{"formula": "gas-phase reaction ZnCl2 → ZnCl + Cl", "xc": "CCSD(T)//PBE0-D3(BJ)", "ΔH_diss(298 K) of the bond [kJ mol⁻¹]": 431.9}